1. monoclinic YSc$_{2}$AlInN$_{5}$ (Cm, no. 8): GGA-PBEsol ε(0) 71
2. rhombohedral PtNi$_{3}$Se$_{6}$ (R3, no. 146): HSE cell volume per atom 18 Å^3/atom
3. Ca2Cu2AsSb (P-6m2), -1.2% biaxial strain in the (10-10) plane: MACE-MPA-0 (machine-learned potential) (remark: without LO-TO splitting) highest phonon wavenumber at q = 0 (without LO–TO splitting) 224 cm⁻¹
4. monoclinic Ca$_{2}$Mg$_{3}$Pd$_{2}$ (C2/m, no. 12), (001) plane strained biaxially by -1%: r²SCAN distance from Ca to its farthest first-shell neighbor 3.794 Å, perpendicular strain ε$_{⊥}$ along the (001) normal 0.996 %
5. fcc copper, (110) plane strained biaxially by +0.5%: r2SCAN+D3(BJ) electronic density of states near the Fermi level (within about 0.2 eV) 0.282 states/eV per atom, mean carrier speed at the Fermi energy 11.46 10⁵ m/s, intraband plasma frequency ω$_{p}$ (isotropic average) 9.339 eV, ρ$_{0λ}$ averaged over transport directions 6.489 10⁻¹⁶ Ω m², E$_{strain}$ 0.580 meV per atom, mean in-plane normal stress in the tension-positive convention 1.569 GPa [experiment: unstrained Cu (Fm-3m): plasma energy 8.9 eV]
6. cubic MgTi$_{2}$Ir (Fm$\bar{3}$m, no. 225): HSE (remark: doubtful: it includes the strain energy of another functional's geometry) formation enthalpy -0.4 eV atom⁻¹
7. tetragonal B$_{2}$CS (I$\bar{4}$2d, no. 122): MACE-MPA-0 (machine-learned potential) stiffness matrix element C44 162.6 GPa, Poisson's ratio (Voigt–Reuss–Hill average) 0.246, isotropic aggregate V$_{P}$ 11.14 km s⁻¹, aggregate shear-wave velocity V$_{S}$ 6.463 km s⁻¹, Debye temperature from elastic wave velocities 1017 K
8. tetragonal AcAgOTe (P4/nmm, no. 129): CAM-B3LYP cell volume per atom 24 Å^3/atom
9. orthorhombic TaIr$_{2}$Au (Immm, no. 71): GGA-PBEsol cell volume per atom 15 Å^3/atom
10. trigonal V$_{5}$Mo (P$\bar{3}$m1, no. 164), (0001) plane strained biaxially by +2.4%: optB88-vdW frequency of the lowest Γ-point optical mode (negative values denote imaginary frequencies) 152.4 cm⁻¹
11. trigonal RbKCu$_{2}$Se$_{2}$ (P$\bar{3}$m1, no. 164): revM11 calculated E$_{g}$ (direct) 5.950 eV
12. rhombohedral InGa$_{4}$P$_{2}$As$_{3}$ (R3m, no. 160), (0001) plane strained biaxially by -2.4%: MACE-MPA-0 (machine-learned potential) (remark: without LO-TO splitting) highest phonon wavenumber at q = 0 (without LO–TO splitting) 359 cm⁻¹
13. tetragonal KAuSe$_{2}$ (P4/mbm, no. 127), (100) plane strained biaxially by -1%: GGA-PBEsol frequency of the lowest Γ-point optical mode (negative values denote imaginary frequencies) 21.02 cm⁻¹
14. cubic CaLaAgCu (F$\bar{4}$3m, no. 216): r2SCAN+SOC electronic density of states near the Fermi level (within about 0.2 eV) 0.723 states/eV per atom, mean carrier speed at the Fermi energy 4.440 10⁵ m/s
15. cubic LiHfIrSn (F$\bar{4}$3m, no. 216): PET-OMat-S (machine-learned potential) (remark: without LO-TO splitting) highest phonon wavenumber at q = 0 (without LO–TO splitting) 366 cm⁻¹
16. orthorhombic CdCu$_{2}$O$_{3}$ (Pmmn, no. 59): HSE03 cell volume per atom 12 Å^3/atom